r²SCAN run on BaAg2SnS2Se2 [C2], (100) surface, 4.1 Å film finished: electron affinity = 3.63 eV
r2SCAN+SOC run on intermetallic CaAuBi(110) slab [F-43m, no. 216], 9.7 Å thick film finished: electron affinity = 3.44 eV
PBEsol run on LiScSi2O6 [C2/c], (001) surface, 5.0 Å film finished: electron affinity = 3.00 eV
HISS run on Ga6P5As [P31m], (10-10) surface, 5.8 Å film finished: electron affinity = 4.34 eV